DFT results

Task: estimate the r2SCAN result for Ti₄Co₄Si₇ (No. 139).
Answer: energy of formation -0.70 eV per atom

Task: estimate the r2SCAN result for BaSr₂Br₆ (No. 162).
Answer: energy of formation -2.41 eV per atom

Q: What does r²SCAN+rVV10 give for CoC6H2O4N2·4H2O (C2/c)?
A: The energy of formation is -0.76 eV per atom.

Task: estimate the r2SCAN result for ScMn₃Rh₃P₄ (No. 187).
Answer: energy of formation -0.91 eV per atom

Task: estimate the r2SCAN result for C15 ZrZn₂ (No. 227).
Answer: energy of formation -0.37 eV per atom
As measured, it has a formation enthalpy of -148 kJ/mol, or -0.512 eV/atom (298 K).

Q: What does r²SCAN+rVV10 give for Be₂Si₂AsP₃ (No. 5)?
A: The energy of formation is -0.41 eV per atom.

Q: What does r²SCAN+U give for Sr₂VO(PO₄)₂ (No. 9)?
A: The energy of formation is -3.00 eV per atom.

Task: estimate the r²SCAN+rVV10 result for CaPb₂Sb₂ (No. 166).
Answer: energy of formation -0.50 eV per atom

Task: estimate the r2SCAN result for SrSiO₃ (No. 15).
Answer: energy of formation -3.19 eV per atom
In experiments on SrSiO3 (monoclinic, C2), the formation enthalpy is -1634 kJ/mol (298 K).

Task: estimate the revTPSS result for YNbGe (No. 129).
Answer: energy of formation -0.76 eV per atom

Task: estimate the r2SCAN result for Sr₂Ru₃O₁₀ (No. 2).
Answer: energy of formation -1.64 eV per atom

Q: What does r2SCAN give for Th₃AsN₃ (No. 148)?
A: The energy of formation is -1.82 eV per atom.